DFT results

When a (100)-oriented orthorhombic YCoGe2 surface (No. 63) (10.2 Å thin film) is calculated with DFT (PBEsol), the surface energy γ is 1.54 J m-2.